Simulation summary

Q: What does r2SCAN+rVV10 give for a rearranged F-bearing amorphous HfO2 surface in which 5.0 O atoms per nm² have each been replaced by 2 F (1.20 nm² cell) (remark: a rebuilt layer, which a real surface needn't reach; one patch of a glass that a learned potential made)?
A: The valence band maximum of the slab's upper half relative to vacuum is -8.40 eV and the lowest empty level of the top half of the slab, measured from vacuum is -4.21 eV.

Task: estimate the HSE06//r2SCAN+rVV10 result for a reconstruction of the clean β-phase Si3N4 (0001) face, with 1.3 N removed per nm² and 3 F put in place of each (1.50 nm² cell) (remark: a rebuilt layer, which a real surface needn't reach).
Answer: valence band maximum of the slab's upper half relative to vacuum -7.55 eV and lowest empty level of the top half of the slab, measured from vacuum -3.42 eV

Q: What does HSE06//r2SCAN+rVV10 give for hydroxylated rutile SnO2(110), with 4.7 terminal OH and 4.7 bridging OH per nm², after adsorbing 4.7 HCl per nm² (1.29 nm² cell) (remark: sensitive to the slab's thickness)?
A: The valence band maximum of the slab's upper half relative to vacuum is -8.43 eV and the lowest empty level of the top half of the slab, measured from vacuum is -5.67 eV.

Task: estimate the HSE06//r2SCAN+rVV10 result for HBr-covered rutile TiO2(110) (7.8 HBr/nm², initially bare) (1.15 nm² cell) (remark: sensitive to the slab's thickness).
Answer: valence band maximum of the slab's upper half relative to vacuum -8.01 eV and lowest empty level of the top half of the slab, measured from vacuum -5.87 eV